Ge dangling bond with three Ge back-bonds in the near-interface region of Ge(001) covered by GeO₂, 0.8 Å on the germanium side of interface no. 1; HISS (remark: one site in one model; shallow levels aren't counted); ground-state charge state in the p-type limit (EF at the Ge VBM) 0.00 e; q at EF = E_CBM of Ge -1 e